First-principles data

Q: What does r²SCAN+rVV10 give for free-standing TiO2(100) (α-PbO2-type parent phase, Pbcn, No. 60, thickness of 6 cation layers) (1 adsorbed HF per face per 27 Å² surface unit cell, indices based on a 4.5 × 5.5 × 4.9 Å unit cell) (remark: not checked against measurements)?
A: The surface stress along the 4.88 Å cell edge (tensile positive) is -3.46 N/m, the surface stress in the in-plane direction orthogonal to the 4.88 Å edge of the surface cell (positive values tensile) is -0.83 N/m and the absolute shear surface stress along the 4.88 Å lattice vector is 0.00 N/m.